Within DFT (r2SCAN), La3IrO7 (space group Cmcm) is found to have a formation energy per atom of -2.86 eV atom⁻¹.
Mg6Pd5Sn (space group Immm, No. 71) was studied in PET-OMAD-S (machine-learned potential) (remark: doubtful: it relaxed to a cell whose proportions differ from the given one's by over 8%), where its formation energy per atom equals -0.60 eV atom⁻¹.